| compound | space group | case | method | remark | result |
|---|---|---|---|---|---|
| MgZr2N3 | Immm | - | DFT (r2SCAN) | - | magnetic moment 0.00 μB per atom |
| As3Te4 | R-3m | - | DFT-PBEsol | - | phonon-limited resistivity at 300 K 28.5 μΩ cm |
| Li3Zr4Ni4In3Sn | R3m | temperature: 300 | DFT (r2SCAN) | - | lattice thermal conductivity in its best direction at 300 K by the Boltzmann equation in r2SCAN 7.60 W/(m K); mean lattice thermal conductivity with one isotope of each element at 300 K by the Boltzmann equation in r2SCAN 7.99 W/(m K); share of the heat-carrying phonons' scattering that is by four-phonon collisions at 300 K by the Boltzmann equation in r2SCAN 6.1 %; free path beyond which half of the heat is carried at 300 K by the Boltzmann equation in r2SCAN 42.0 nm; lattice thermal conductivity along a at 300 K by the Boltzmann equation in r2SCAN 7.48 W/(m K); lattice thermal conductivity along b at 300 K by the Boltzmann equation in r2SCAN 7.48 W/(m K) |
| TiAl4C4 | P-3m1 | spin-orbit: if heavy | anisotropic Eliashberg theory in r2SCAN | - | superconducting temperature by anisotropic Eliashberg theory in r2SCAN, with any correction for spin-orbit coupling 1.4 K |
| LiTaRhIn | F-43m | - | DFT (r2SCAN) | - | magnetic moment 0.00 μB per atom |
| Na6Cd9TiSn2O18 | C2 | - | hybrid DFT (HSE06) | - | volume 12.5 Å³ per atom |
| LiCa4GaAs4 | P21 | - | hybrid DFT (HSE06) | - | computed least direct gap 1.69 eV; density 3.67 g/cm³; energy above competing phases 1 meV/atom |
| SrCu3Sn4O12 | Im-3 | - | r2SCAN+U | - | density 6.88 g/cm³; energy above competing phases 10 meV/atom |
| TiNb2SbTe6 | Fmm2 | - | r2SCAN+rVV10 | - | bulk modulus 94 GPa |
| Ca3Ge2Cl12 | C2/m | gap: G0W0 | G0W0@r2SCAN | - | computed least direct gap by G0W0, before the exciton 6.68 eV |
| Cs2Sr2SbAsO6 | P21 | temperature: 300 | DFT (r2SCAN) | - | lattice thermal conductivity in its best direction at 300 K by the Boltzmann equation in r2SCAN 0.57 W/(m K); mean lattice thermal conductivity with one isotope of each element at 300 K by the Boltzmann equation in r2SCAN 0.55 W/(m K); share of the heat-carrying phonons' scattering that is by four-phonon collisions at 300 K by the Boltzmann equation in r2SCAN 13.2 %; free path beyond which half of the heat is carried at 300 K by the Boltzmann equation in r2SCAN 15.4 nm; lattice thermal conductivity along a at 300 K by the Boltzmann equation in r2SCAN 0.53 W/(m K); lattice thermal conductivity along b at 300 K by the Boltzmann equation in r2SCAN 0.57 W/(m K) |
| TiSnO4 | Pmma | - | r2SCAN+U | - | formation energy -2.57 eV per atom |
| BaBeI4 | Pnma | - | hybrid DFT (HSE06) | - | computed band gap 4.43 eV |
| Ca2Pd2Zn | Immm | - | DFT (r2SCAN) | - | volume 21.2 Å³ per atom |
| Ta2V3Al | P63/mmc | - | DFT-PBEsol | - | density 10.18 g/cm³; energy above competing phases 10 meV/atom; states at Fermi level 1.02 per eV per atom |
| Ge3SiTe6 | R3 | - | r2SCAN+rVV10 | - | magnetic moment 0.00 μB per atom |
| KAu | P63/mmc | - | r2SCAN+rVV10 | - | formation energy -0.26 eV per atom |
| Sc4Ti3O12 | P-1 | - | DFT (r2SCAN) | - | lattice thermal conductivity in its best direction at 300 K by the Boltzmann equation in r2SCAN 3.84 W/(m K) |
| GeSiSe4 | I-4 | - | hybrid DFT (HSE06) | - | computed least direct gap 2.90 eV; density 4.18 g/cm³ |
| CaInB3O7 | Cmm2 | - | DFT (r2SCAN) | - | density 4.60 g/cm³; cohesive energy 6.20 eV/atom |
| Nb5Se4 | I4/m | (210) surface | DFT (r2SCAN) | perhaps lowered by a distortion | surface energy 0.70 J/m² |
| Zr2O3S | Pca21 | - | DFT (r2SCAN) | - | formation energy -3.23 eV per atom |
| HfZnGa2 | P4/mmm | - | DFT (r2SCAN) | - | phonon-limited resistivity at 300 K along the best direction in r2SCAN 7.86 μΩ cm; ratio of the highest to the lowest resistivity by direction in r2SCAN 1.11; phonon-limited resistivity at 77 K by Ziman's formula in r2SCAN 1.37 μΩ cm; rise of the phonon-limited resistivity with temperature at 300 K in r2SCAN 0.358 % per K; Drude lifetime of the electrons at 300 K in r2SCAN 14.5 fs; plasma energy in r2SCAN 6.34 eV |
| Zn2AsI | I-42d | - | r2SCAN+rVV10 | - | density 5.16 g/cm³; energy above competing phases 3 meV/atom; cohesive energy 2.35 eV/atom |